Simulation summary

r2SCAN+SOC gives V substituting for Ir in Nb3Ir [Pm-3n] (1 in 8) (remark: doubtful) an energy of substitution of 1.87 eV.
PBEsol predicts that aluminum incorporated on the germanium sublattice (Al$_{Ge}$) in CoTiGe [Pnma, #62] (on 1 of 8 sublattice sites) has an energy of substitution of 0.91 eV.